We ran r2SCAN on an O vacancy holding one H (charge 0; as H on metal; the missing O was bonded to 2 In, 1 Ga and 1 Zn; nearest metals In at 1.6 Å, Ga at 2.3 Å, Zn at 2.3 Å, In at 2.4 Å and Ga at 3.4 Å) in amorphous InGaZnO4 (cooled at 3 K/ps) (remark: not checked against measurements; a learned potential made the glass; it may ionize in a larger cell; this form is never the stable one in HSE06) and found that its standard deviation of the whole ESR pattern from In, Ga and H hyperfine splittings is 744.8 mT, its standard deviation of the whole ESR pattern from In, Ga and H hyperfine splittings (without the nucleus that adds most) is 13.0 mT and its participation ratio of the spin (as a share of a cell of about 170 atoms) is 0.025.